Within ωB97M-V/SMD//B3LYP-D4, the intermediate in the aqueous cleavage of the In-N bond of In(OH)F(H2O)-NHIn(OH)2(H2O) (a cluster model of InN) by HF (3 further explicit waters, etchant at 1 mol/L, a path on which the metal first binds the new group; at this point: with the bond whole and a new group other than water on the metal) is found to have a Wiberg index of the scissile In–N bond to the leaving group of 0.44, an IAO partial charge of the central In of 1.60 e and a leaving-nitrogen IAO charge of -1.01 e.